First-principles data

## Na2PbCl6 [P-31m]
HSE06 results
calculated electronic band gap: 2.33 eV

## Mo5B2Sb [I4/mcm]
r²SCAN+rVV10 results
calculated electronic band gap: 0.00 eV

## Ca in Al6Ga30N36
VASP (PBE+U) results
defect energy level relative to the valence band maximum: 0.7997 eV
Eb (hole capture): 0.0577 eV
log10(cp): -5.93 cm³/s
radiative electron-capture coefficient Cn: 0.165 10⁻¹³ cm³/s

## Ti5Mn10Al27Pb5 [P4mm]
r2SCAN results
remark: the magnetic order is undecided
maximum magnetic moment on an individual atom: 2.93 μB
saturation magnetization: 0.08 T
spin polarization ratio at the Fermi energy (absolute value): 6 %
lowest energy among non-FM spin configurations, referenced to FM: -2 meV per magnetic atom

## CsCl-type LaAg [Pm-3m], (210) surface
r2SCAN results
surface formation energy: 1.01 J m⁻²

## CsPd3Te2 (10-14) surface [#166], another cut of the same face
r²SCAN+rVV10 results
remark: perhaps lowered by a distortion
surface formation energy: 0.03 J m⁻²

## Co3B [#62]
r2SCAN results
formation enthalpy: -0.11 eV/atom

## AcRh2Si2 [#139]
r2SCAN results
formation enthalpy: -1.04 eV/atom